First-principles data

According to rev-vdW-DF2//r2SCAN+rVV10, the reaction C4H7O2* + H2O → nPrCOOH + OH* at a full inhibitor layer of butanoic acid (bound by nPrCOOH + OH* → C4H7O2* + H2O; 3.4 per nm²) on amorphous SiO2 surface with an OH density of 4.1 nm⁻² (1.45 nm² surface unit cell) (remark: r2SCAN+rVV10 missed its lab check on layers' densities and losses; a higher saddle may lie on the way; one patch of a glass that a learned potential made; the slab has a lower form) has an activation barrier (from the adsorbed state) of 0.85 eV and a transition-state energy (relative to the separated reactants) of 0.39 eV. According to rev-vdW-DF2//r2SCAN+rVV10, the reaction Ru(dmbd)(CO)2* + H2 → RuH(CO)2(dmbd·H)* (and then RuC8H12O2 leaves to the gas) on Si(100)-(2×1), with one H on each dimer atom, carrying the product of Ru(dmbd)(CO)3 → Ru(dmbd)(CO)2* + CO (1.18 nm² cell) (remark: not checked against measurements; an approximate top, which may be no true saddle) has an activation barrier (from the adsorbed state) of 1.24 eV and a transition-state energy (relative to the separated reactants) of 1.17 eV.